amorphous In-Ga-Zn oxide (In:Ga:Zn = 4:2:3), O atom (bonded to 3 In; 3.61 Å from the defect) at an O vacancy (charge 0; the missing O was bonded to 3 In and 1 Zn; nearest metals In at 1.7 Å, In at 2.1 Å, Zn at 2.4 Å, In at 2.7 Å and Zn at 3.1 Å) by HSE06 on r2SCAN geometries (remark: such values missed their lab check; a learned potential made the glass; it may ionize in a larger cell) → ¹⁷O quadrupole coupling C_Q (eQV_zz/h) 4.67 MHz
SiF₂I adsorbed on C49 TiSi₂(021) with Si termination (a < c < b setting) by rev-vdW-DF2 (remark: a pose with a barely broken bond is lower; some starts fell apart, so it may be short-lived) → shortest Si-Si bond length at the adsorbate/surface interface 2.34 Å, internal F-Si bond length of the adsorbate 1.60 Å, internal Si-I bond length of the adsorbate 2.48 Å
bcc Mo(110) / Rh2Si-terminated MnP-type RhSi(101) junction, written bottom/top, 8:2 surface unit cells matched, mismatch strain up to 2.7%, each crystal twisted by 4° from the previous one (close-packed rows) by PBEsol + Landauer transport (remark: the same calculation in r2SCAN missed its lab check on sharp joins of pure metals; an idealized interface; sensitive to the cell, as the crystal has few channels) → specific resistance 7.08 fΩ m², average electron reflection coefficient, incident from the bottom Mo 92.0 %, mean reflection probability, electrons incident from upper RhSi 47.5 %, Landauer conductance divided by cross-sectional area 0.09849 ×10¹⁵ S/m²
the gas-phase reaction Hf(MeCp)2(CH3)2 + Si(OH)(NH2)3 → Hf(OSi(NH2)3)(MeCp)(CH3)2 + MeCpH, second reactant: a molecular model of a silanol on nitride; surface modeled: silicon nitride; MeCpH: 1-methylcyclopentadiene by ωB97X-D3(BJ) → 298 K reaction entropy at 1 bar 34.0 J/(mol K), ΔZPVE from reactants to products -8.3 kJ/mol
the gas-phase dissociative ionization e⁻ + InMe(OSiMe3) → InMe + OSiMe3⁺ (rearranged) + 2 e⁻ by r2SCAN-D4//ωB97X-D3(BJ) (remark: not checked against measurements) → thermochemical threshold at 0 K 8.86 eV
Rh(CH₂CHCH₂)(CO)₂* → Rh(CO)₂* + CH₂CHCH₂* step on Si-terminated RhSi(011), MnP prototype, with b < a < c by rev-vdW-DF2 → Rh-C bond length in the transition state (breaking bond) 2.67 Å, ν_imag of the transition state (magnitude, slab frozen) 40 cm-1, Bader charge on the adsorbate in the transition state (net) -0.96 e, ZPE correction to E_a,fwd -0.03 eV
amorphous MoO₃, OH coverage 4.1 nm⁻² (native MoOx model), reaction O-H* + SiMe3(NMe2) → O-SiMe3* + HNMe2 (SiMe3(NMe2) = (dimethylamino)trimethylsilane), 1.46 nm² supercell, gas pressure 10 Pa by transition-state theory on r2SCAN+rVV10 (remark: this method missed its lab check on sticking probabilities; a lower, reacted state exists; an electron probably moves on adsorption; from a constrained structure, not a true saddle; one patch of a glass that a learned potential made; the adsorbed molecule is an ion; with estimated vibrations) → log10 of the net turnover frequency in s⁻¹ at 150 °C, neglecting competing reactions 2.9, log10 of the net turnover frequency in s⁻¹ at 250 °C, neglecting competing reactions 1.8, log10 of the net turnover frequency in s⁻¹ at 350 °C, neglecting competing reactions 1.1, log10 of the net turnover frequency in s⁻¹ at 450 °C, neglecting competing reactions 0.6
ZrSi2-type LuGe₂, single-crystalline, specularity parameter p = 0, average over crystal orientations by RPBE + a Boltzmann size-effect model (remark: not checked against measurements; its bulk resistivity comes from a calculation that missed its lab check) → ρ(295 K) of a square wire, w = h = 5 nm 55.5 μΩ-cm, ρ(295 K) of a square wire, w = h = 10 nm 40.3 μΩ-cm, ρ(295 K) of a square wire, w = h = 20 nm 32.9 μΩ-cm, ρ(295 K) of a square wire, w = h = 50 nm 28.8 μΩ-cm
clean TiN(100), reaction SiMe2(NMe2)2 → SiMe2(NMe2)* + NMe2* (dissociative adsorption), 1.16 nm² simulation cell by r2SCAN+rVV10 (remark: crowded by its periodic images; its electronic state is in doubt) → zero-point correction to E_a from the adsorbed state -0.04 eV
amorphous Al2O3 with 7.2 OH per nm², C atom (bonded to 2 H, O and C) of intact adsorbed BuOH, coverage 0.90 per nm² by r2SCAN ΔSCF on r2SCAN+rVV10 geometries (remark: not checked against measurements; one small patch, and a learned potential made the glass; the surface is metastable, as it has a lower form) → core-level C 1s binding-energy shift (relative to C bonded to 2 H, O and C in gaseous BuOH) 0.32 eV, initial-state part of the C 1s shift (relative to C bonded to 2 H, O and C in gaseous BuOH) 1.26 eV, final-state (screening) part of the C 1s shift (relative to C bonded to 2 H, O and C in gaseous BuOH) -0.94 eV
displacement of 2 H₂O from [Cu(H₂O)₆]²⁺(aq) by C₂H₇NO(aq) to form [Cu(C₂H₇NO)(H₂O)₄]²⁺(aq), ligand, in any protonation state: ethanolamine by PBE0-D3(BJ)/SMD//B3LYP-D4 with no outer waters (remark: the same calculation in ωB97M-V/SMD missed its lab check; the method's mean absolute error on like measurements is 8.8 log units) → log10 of the complex formation constant at 25 °C 11.0
49.1° [111] asymmetric tilt grain boundary (0 1 1̄)/(4̄ 5 1̄) in fcc Rh by LAK + Landauer transport (remark: the same calculation in r2SCAN missed its lab check; a form of nearly equal energy has another resistance) → specific resistance 0.398 fΩ m², mean electron reflectance with the (0 1 1̄) grain as the incident side 47.9 %, mean electron reflectance with the (4̄ 5 1̄) grain as the incident side 48.6 %, Landauer conductance divided by cross-sectional area 1.211 ×10¹⁵ S/m²
methylated silica glass (SiCOH) with three Si atoms per methyl group (simulation cell Si₃₀C₁₀O₅₅H₃₀), reaction Si-O + H2O → Si-OH + H-O of one molecule with one Si-O bond, min. found across such bonds by rev-vdW-DF2 on r2SCAN+rVV10 geometries (remark: the same calculation in r2SCAN+rVV10 missed its lab check on reaction energies; the glass is a bond-switching model) → ΔE_rxn (vs. free molecule + empty glass, negative = favourable) -0.74 eV
gas-phase reaction SiCl3OC(CH3)(CHC(CH3)(O)) → SiCl3OC(CH3)(CHC(CH2)(O)) + H by CCSD(T)//PBE0-D3(BJ) (remark: not checked against measurements) → molar reaction enthalpy at 298 K 385.4 kJ/mol
gaseous SiCl, name: chlorosilylidyne radical by CCSD(T)//ωB97X-D3(BJ) → adiabatic IE 7.30 eV, EA_ad 1.22 eV
gaseous SeH, name: selenium monohydride by ωB97M-V//ωB97X-D3(BJ) (remark: not checked against measurements) → ionisation energy (vertical) 9.78 eV, adiabatic IE 9.77 eV, vertical electron affinity EA_v 2.07 eV, vertical detachment energy of the anion 2.07 eV
N on O's site in amorphous In-Ga-Zn oxide (In:Ga:Zn = 2:1:3), at an O site originally bonded to Ga at 1.87 Å, Zn at 1.97 Å, Zn at 2.02 Å, Zn at 2.20 Å, Fermi level at the conduction band minimum, against ½N2 and ½O2 by HSE06 (relaxed in HSE06) (remark: a learned potential made the glass; not checked against measurements, and a related check on crystals missed; one site in one model) → formation energy of the defect in the +1 charge state 5.61 eV, formation energy of the defect in the 0 charge state 4.84 eV, formation energy of the defect in the -1 charge state 4.03 eV
WC (tungsten monocarbide) (P6̄m2), randomly distributed O_C substitutional defects, 24% of C sites, equivalent to 11.8 per 100 total lattice sites, no thermal vibrations, isotropic average by LDA + Kubo-Greenwood on PBEsol geometries (remark: not checked against measurements) → residual (zero-temperature) resistivity 68.9 μΩ-cm, residual electrical resistivity normalized by defect concentration 5.9 μΩ cm per % of sites
amorphous SiOCN with 11% H (modelled as Si40O40N18C10H14), reaction Si-N + HF → Si-F + H-N of one molecule with one Si-N bond, at one 1.72 Å bond picked as typical, with the attacked Si bonded to 2 O and 2 N, and the leaving N to 3 Si at angles of 122° and 127° to the bond, with the molecule beside it, before it reacts by r2SCAN+rVV10 (remark: the glass is a bond-switching model) → separation between the Si under attack and the departing N 1.73 Å, separation between the Si under attack and the incoming molecule's F 2.98 Å, distance between the attacking molecule's fluorine and the transferring hydrogen 0.95 Å, interatomic distance between the departing N and the migrating H 3.56 Å
Al₅Mo (R3̄c) by PBEsol (remark: not checked against measurements) → total Fermi surface area, summed over both spins 14.3 Å⁻², mean Fermi velocity v_F 6.63 ×10⁵ m/s, N(E_F) 0.247 states/(eV atom)
reactant complex of the gas-phase reaction CH3C(O)OH + Si(OH)3(Si(OH)3) → SiH(OH)3 + Si(OH)3(OC(O)(CH3)), singlet; second reactant: a molecular model of an oxygen vacancy, which is an Si-Si bond; surface modeled: silica by PBE0-D3(BJ)//ωB97X-D3(BJ) (remark: not checked against measurements) → H − H(separated reactants) at 298 K -54.9 kJ/mol
reduced-density amorphous InGaZnO₄ (ρ = 5.24 g cm⁻³), O atom (bonded to 2 In and 2 Zn at 2.05 to 2.26 Å), pristine, quenched model 2 by LAK on r2SCAN geometries (remark: such values missed their lab check; a learned potential made the glass) → ¹⁷O quadrupole coupling C_Q (eQV_zz/h) -3.38 MHz
amorphous In-Ga-Zn-O (In:Ga:Zn = 2:1:2), O atom (bonded to 1 In and 3 Zn; 2.37 Å from the defect) at an O vacancy (charge +2; the missing O was bonded to 2 In and 2 Zn; nearest metals Zn at 1.8 Å, In at 2.3 Å, Zn at 2.9 Å, In at 2.9 Å and Zn at 3.2 Å) by r2SCAN (remark: such values missed their lab check; a learned potential made the glass) → ¹⁷O quadrupole coupling C_Q (eQV_zz/h) -2.01 MHz, quadrupole asymmetry parameter η 0.63
bare (0001)-oriented ruthenium surface, O atom (bonded to N) of intact adsorbed NO, surface coverage 0.99 nm⁻² by r2SCAN ΔSCF on r2SCAN+rVV10 geometries → O 1s core-level binding energy relative to E_F (calibrated against one experimental peak) 530.20 eV